First-principles data

RPBE//rev-vdW-DF2 gives atomic H adsorbed on Al/Ni-terminated NiAl(110) precovered with 6.4 Al(CH3) per nm² (simulation cell of 0.94 nm² in the surface plane) (remark: the same calculation in rev-vdW-DF2 missed its lab check on clean surfaces) a formation energy (against H2(g)) of 0.06 eV and a change in adsorption energy from the clean surface (positive if weaker) of 0.23 eV.